Simulation summary

| Compound | System | Theory | Remark | Log10 of the gas pressure in bar (25 °C) | Log10 of the gas pressure in bar (100 °C) | Log10 of the gas pressure in bar (400 °C) |
|---|---|---|---|---|---|---|
| one additional Cl atom incorporated in an amorphous W2C matrix | energetically preferred site at half saturation, equilibrated with an ideal Cl2 gas reservoir, averaged over cells | PBEsol on rescaled r2SCAN geometries | not checked against measurements; a most stable site has a host atom moved to another place, and a lower one may have been missed; a site's energy may be too low, if the glass itself settled; a learned potential made the glass | 60.7 | 50.5 | 32.2 |
| one additional F atom incorporated in an amorphous Ta50Si20N30 matrix | energetically preferred site at half saturation, equilibrated with an ideal F2 gas reservoir, averaged over cells | DFT-r2SCAN | not checked against measurements; a most stable site has a host atom moved to another place, and a lower one may have been missed; the glass itself settled at a site, which makes this unsure; a learned potential made the glass | -106.8 | -83.7 | -42.7 |
| an extra O atom in amorphous Ni55W45 | mean over cells, most stable site half filled in equilibrium with ideal triplet O2 gas | PBEsol on rescaled r2SCAN geometries | not checked against measurements; the glass itself settled at a site, which makes this unsure; a cell of the glass isn't fully settled; a most stable site has a host atom moved to another place, and a lower one may have been missed; a learned potential made the glass | -72.8 | -56.3 | -27.1 |